DFT results

Ti2RuAl (P4/mmm) by r2SCAN → resistivity times mean free path along worst axis 32.4 ×10⁻¹⁶ Ω m²
Zr2NiSn (P21/m) by r2SCAN → resistivity times mean free path along worst axis 25.5 ×10⁻¹⁶ Ω m²
Ni6GeSi (P4/mmm, tetragonal) by r2SCAN → resistivity times mean free path along worst axis 13.3 ×10⁻¹⁶ Ω m²
MoRh2Cu (I4/mmm) by r2SCAN → resistivity times mean free path along worst axis 11.3 ×10⁻¹⁶ Ω m²
Sr2PdInO6 (P2_1/c, monoclinic) by r2SCAN → resistivity times mean free path along worst axis 65.4 ×10⁻¹⁶ Ω m², spin polarisation of current -98 %
Pd7SnBi2P2 (I4/mmm, tetragonal) by r2SCAN → resistivity times mean free path along worst axis 70.7 ×10⁻¹⁶ Ω m²
LaY2ScIn4 (R-3m, rhombohedral) by r2SCAN → resistivity times mean free path along worst axis 22.1 ×10⁻¹⁶ Ω m²
La4PdGe2 (I-42d) by r2SCAN → resistivity times mean free path along worst axis 60.5 ×10⁻¹⁶ Ω m²
Ni3InAs (Pbcm, orthorhombic) by r2SCAN → resistivity times mean free path along worst axis 28.4 ×10⁻¹⁶ Ω m²
Ti4ZnBi2 (I4/mcm, tetragonal) by r2SCAN → resistivity times mean free path along worst axis 37.7 ×10⁻¹⁶ Ω m², spin polarisation of current 2 %
Sr8Ca (I4/mmm, tetragonal) by r2SCAN → resistivity times mean free path along worst axis 29.9 ×10⁻¹⁶ Ω m², spin polarisation of current 13 %
CuMnSnS4 (Imma, orthorhombic) by r2SCAN → resistivity times mean free path along worst axis 63.3 ×10⁻¹⁶ Ω m², spin polarisation of current 100 %
Sn2SbSe6 (C2/m, monoclinic) by r2SCAN+rVV10 → resistivity times mean free path along worst axis 209 ×10⁻¹⁶ Ω m²
Ni5SbSe2 (I4/mmm, tetragonal) by r2SCAN+rVV10 → resistivity times mean free path along worst axis 83.1 ×10⁻¹⁶ Ω m²
LaSn (Cmcm, orthorhombic) by r2SCAN → resistivity times mean free path along worst axis 85.4 ×10⁻¹⁶ Ω m²
V3Zn4 (P21/m) by r2SCAN → resistivity times mean free path along worst axis 35.9 ×10⁻¹⁶ Ω m², spin polarisation of current 8 %
BaPdZn2Ga (P4/mmm, tetragonal) by r2SCAN → resistivity times mean free path along worst axis 20.9 ×10⁻¹⁶ Ω m², spin polarisation of current 2 %
Sc2V4Fe3C3 (C2/c, monoclinic) by r2SCAN → resistivity times mean free path along worst axis 55.6 ×10⁻¹⁶ Ω m²
Ba6Pd2HBr3 (C2/m, monoclinic) by r2SCAN+rVV10 → resistivity times mean free path along worst axis 72.2 ×10⁻¹⁶ Ω m²
V2RuGe (P2_1/m, monoclinic) by r2SCAN → resistivity times mean free path along worst axis 30.8 ×10⁻¹⁶ Ω m²
LaPdGe (P-6m2, hexagonal) by r2SCAN → resistivity times mean free path along worst axis 88.9 ×10⁻¹⁶ Ω m²
Fe2PdAu (P4/mmm, tetragonal) by r2SCAN → resistivity times mean free path along worst axis 11.2 ×10⁻¹⁶ Ω m², spin polarisation of current 33 %
Y2Ru3Pt (R-3m, rhombohedral) by r2SCAN → resistivity times mean free path along worst axis 67.0 ×10⁻¹⁶ Ω m²
SrCa4Rh (Immm, orthorhombic) by r2SCAN → resistivity times mean free path along worst axis 29.4 ×10⁻¹⁶ Ω m²